Within HSE06, a neutral Si vacancy (11-fold site) in Ta2Ru3Si2 in R3m (28-atom cell) is found to have a computed electronic gap between occupied and empty levels of 0.000 eV.